{"compound": "rhombohedral AlBiO3", "space_group": "R3c, no. 161", "system": "Cr_Al center, 1 of 8 replaced", "method": "r²SCAN", "total magnetization of the cell [μ_B]": 3, "maximum site-projected spin moment [μ_B]": 2.518}
{"compound": "rutile plumbic oxide", "system": "Sc_Pb center, 1 of 8 replaced", "method": "GAM", "remark": "doubtful", "total magnetization of the cell [μ_B]": 0.001, "maximum site-projected spin moment [μ_B]": 0.000}
{"compound": "monoclinic calcium selenite", "space_group": "P2_1/c, no. 14", "system": "Sb_Se center, 1 of 8 replaced", "method": "r²SCAN+D4", "total magnetization of the cell [μ_B]": 1, "maximum site-projected spin moment [μ_B]": 0.167}
{"compound": "monoclinic CrPO5", "space_group": "Cc, no. 9", "system": "neutral v_O center (site 2 of 5), 28 atoms per supercell", "method": "HLE16", "total magnetization of the cell [μ_B]": 6, "maximum site-projected spin moment [μ_B]": 3.236}
{"compound": "monoclinic hafnium trisulphide", "space_group": "P2_1/m, no. 11", "system": "Lu_Hf center, 1 of 8 replaced", "method": "rVV10", "remark": "doubtful", "total magnetization of the cell [μ_B]": 0.219, "maximum site-projected spin moment [μ_B]": 0.019}
{"compound": "monoclinic AlLaSe3", "space_group": "C2/m, no. 12", "system": "As_Se center (next to 2 Al), 1 of 18 replaced", "method": "vdW-DF-C09", "total magnetization of the cell [μ_B]": 0.998, "maximum site-projected spin moment [μ_B]": 0.407}
{"compound": "Ca5Ge3O11", "space_group": "P-1", "system": "P substituting for O (site 4 of 11), 1 in 22", "method": "r²SCAN", "total magnetization of the cell [μ_B]": 1, "maximum site-projected spin moment [μ_B]": 0.413}
{"compound": "orthorhombic VBr2I", "space_group": "Cmcm, no. 63", "system": "Se_Br center, 1 of 16 replaced", "method": "r²SCAN+D3(BJ)-ATM", "total magnetization of the cell [μ_B]": 15, "maximum site-projected spin moment [μ_B]": 1.946}